Computed values

Q: What does r²SCAN give for Sc2HfP3 (C2/m)?
A: The interband imaginary permittivity ε″ at 0.5 eV is 4.4, the interband imaginary permittivity ε″ at 0.75 eV is 5.1, the interband imaginary permittivity ε″ at 1 eV is 6.6, the interband imaginary permittivity ε″ at 1.25 eV is 6.8, the interband imaginary permittivity ε″ at 1.5 eV is 7.1 and the interband imaginary permittivity ε″ at 2 eV is 8.1.

Q: What does r²SCAN give for Pt4Si4Y3 (Immm)?
A: The interband imaginary permittivity ε″ at 3 eV is 7.0 and the interband imaginary permittivity ε″ at 5 eV is 8.7.

Q: What does r²SCAN give for Au2BiPd (F-43m)?
A: The interband imaginary permittivity ε″ at 0.5 eV is 16, the interband imaginary permittivity ε″ at 0.75 eV is 32, the interband imaginary permittivity ε″ at 1 eV is 34, the interband imaginary permittivity ε″ at 1.25 eV is 32, the interband imaginary permittivity ε″ at 1.5 eV is 25 and the interband imaginary permittivity ε″ at 2 eV is 34.

Task: estimate the r²SCAN result for Pt2SrYZn2 (P-3m1).
Answer: interband imaginary permittivity ε″ at 0.5 eV 40, interband imaginary permittivity ε″ at 0.75 eV 20, interband imaginary permittivity ε″ at 1 eV 18, interband imaginary permittivity ε″ at 1.25 eV 16, interband imaginary permittivity ε″ at 1.5 eV 18 and interband imaginary permittivity ε″ at 2 eV 15

Task: estimate the r²SCAN result for Al3IrMg3Si2 (P-62m).
Answer: interband imaginary permittivity ε″ at 0.5 eV 10, interband imaginary permittivity ε″ at 0.75 eV 13, interband imaginary permittivity ε″ at 1 eV 22, interband imaginary permittivity ε″ at 1.25 eV 23, interband imaginary permittivity ε″ at 1.5 eV 13 and interband imaginary permittivity ε″ at 2 eV 21

Q: What does r²SCAN give for Ca2Pt (Fm-3m)?
A: The interband imaginary permittivity ε″ at 3 eV is 3.0 and the interband imaginary permittivity ε″ at 5 eV is 3.0.

Task: estimate the r²SCAN result for La4Pd3Al (Pmm2).
Answer: interband imaginary permittivity ε″ at 3 eV 9.8 and interband imaginary permittivity ε″ at 5 eV 6.1

Task: estimate the r²SCAN result for Na2RaSn (Pmmn).
Answer: interband imaginary permittivity ε″ at 3 eV 7.8 and interband imaginary permittivity ε″ at 5 eV 2.7

Q: What does r²SCAN give for Ga2Mg3 (P4/mbm)?
A: The interband imaginary permittivity ε″ at 3 eV is 11 and the interband imaginary permittivity ε″ at 5 eV is 2.4.

Q: What does r²SCAN give for NiTiZr (P4/nmm)?
A: The interband imaginary permittivity ε″ at 0.5 eV is 23, the interband imaginary permittivity ε″ at 0.75 eV is 24, the interband imaginary permittivity ε″ at 1 eV is 36, the interband imaginary permittivity ε″ at 1.25 eV is 35, the interband imaginary permittivity ε″ at 1.5 eV is 33 and the interband imaginary permittivity ε″ at 2 eV is 22.

Task: estimate the r²SCAN result for BaPdPtSn2 (P4/nmm).
Answer: interband imaginary permittivity ε″ at 3 eV 6.2 and interband imaginary permittivity ε″ at 5 eV 7.4

Q: What does r²SCAN give for Al5PtZr (P4/mmm)?
A: The interband imaginary permittivity ε″ at 3 eV is 15 and the interband imaginary permittivity ε″ at 5 eV is 11.

Task: estimate the r²SCAN result for AlPt5Zr (P4/mmm).
Answer: interband imaginary permittivity ε″ at 0.5 eV 3.8, interband imaginary permittivity ε″ at 0.75 eV 11, interband imaginary permittivity ε″ at 1 eV 13, interband imaginary permittivity ε″ at 1.25 eV 15, interband imaginary permittivity ε″ at 1.5 eV 18 and interband imaginary permittivity ε″ at 2 eV 43

Task: estimate the r²SCAN result for Al2Au6Zr (P-3m1).
Answer: interband imaginary permittivity ε″ at 3 eV 12 and interband imaginary permittivity ε″ at 5 eV 6.5

Task: estimate the r2SCAN+rVV10 result for AsGeTe2Th4 (P2/m).
Answer: interband imaginary permittivity ε″ at 3 eV 8.0 and interband imaginary permittivity ε″ at 5 eV 12

Q: What does r²SCAN give for Nb12PtZn3 (Pmmm)?
A: The interband imaginary permittivity ε″ at 0.5 eV is 162, the interband imaginary permittivity ε″ at 0.75 eV is 73, the interband imaginary permittivity ε″ at 1 eV is 49, the interband imaginary permittivity ε″ at 1.25 eV is 45, the interband imaginary permittivity ε″ at 1.5 eV is 41 and the interband imaginary permittivity ε″ at 2 eV is 28.

Q: What does r²SCAN give for Ni12Pd2Si7 (P-6)?
A: The interband imaginary permittivity ε″ at 3 eV is 9.7 and the interband imaginary permittivity ε″ at 5 eV is 9.0.

Q: What does r²SCAN give for Al2BaGaPt (I4mm)?
A: The interband imaginary permittivity ε″ at 0.5 eV is 28, the interband imaginary permittivity ε″ at 0.75 eV is 27, the interband imaginary permittivity ε″ at 1 eV is 43, the interband imaginary permittivity ε″ at 1.25 eV is 42, the interband imaginary permittivity ε″ at 1.5 eV is 25 and the interband imaginary permittivity ε″ at 2 eV is 18.

Task: estimate the r²SCAN result for B2GdIr3 (P6/mmm).
Answer: interband imaginary permittivity ε″ at 0.5 eV 13, interband imaginary permittivity ε″ at 0.75 eV 13, interband imaginary permittivity ε″ at 1 eV 16, interband imaginary permittivity ε″ at 1.25 eV 21, interband imaginary permittivity ε″ at 1.5 eV 20 and interband imaginary permittivity ε″ at 2 eV 19

Task: estimate the r²SCAN result for AgGaZn6 (Amm2).
Answer: interband imaginary permittivity ε″ at 0.5 eV 249, interband imaginary permittivity ε″ at 0.75 eV 117, interband imaginary permittivity ε″ at 1 eV 63, interband imaginary permittivity ε″ at 1.25 eV 35, interband imaginary permittivity ε″ at 1.5 eV 20 and interband imaginary permittivity ε″ at 2 eV 8.0

Task: estimate the r²SCAN result for CaNi2P2Sr (P-3m1).
Answer: interband imaginary permittivity ε″ at 0.5 eV 0.85, interband imaginary permittivity ε″ at 0.75 eV 23, interband imaginary permittivity ε″ at 1 eV 21, interband imaginary permittivity ε″ at 1.25 eV 13, interband imaginary permittivity ε″ at 1.5 eV 7.0 and interband imaginary permittivity ε″ at 2 eV 5.3

Task: estimate the r2SCAN+rVV10 result for Ba3Bi4Li4 (Immm).
Answer: interband imaginary permittivity ε″ at 3 eV 16 and interband imaginary permittivity ε″ at 5 eV 6.5

Q: What does r²SCAN give for Nb2Ta5 (I4/mmm)?
A: The interband imaginary permittivity ε″ at 0.5 eV is 34, the interband imaginary permittivity ε″ at 0.75 eV is 11, the interband imaginary permittivity ε″ at 1 eV is 8.2, the interband imaginary permittivity ε″ at 1.25 eV is 9.0, the interband imaginary permittivity ε″ at 1.5 eV is 8.7 and the interband imaginary permittivity ε″ at 2 eV is 8.1.

Task: estimate the r²SCAN result for YPd9Sn2 (P4/mmm).
Answer: interband imaginary permittivity ε″ at 0.5 eV 36, interband imaginary permittivity ε″ at 0.75 eV 42, interband imaginary permittivity ε″ at 1 eV 40, interband imaginary permittivity ε″ at 1.25 eV 41, interband imaginary permittivity ε″ at 1.5 eV 39 and interband imaginary permittivity ε″ at 2 eV 26